First-principles data

OFR2 predicts that Ca2AuSn intermetallic in P4/mmm, tetragonal has a formation energy per atom of -0.72 eV atom⁻¹. PET-OMAD-S+D3(BJ) (machine-learned potential) predicts that Al2Te5 in Cmc21 (+2% biaxial strain in the (001) plane, other dimensions held) has a strain energy per atom of 5.006 meV atom⁻¹ and a mean in-plane normal stress in the tension-positive convention of 1.297 GPa. rSCAN gives Sc2InAlN4 in P3m1 a calculated energy gap of 2.18 eV. MACE-MPA-0 (machine-learned potential) predicts that AgCuVSO3 in P1, triclinic has a lowest zone-center optical phonon frequency (negative if imaginary) of 42.00 cm-1.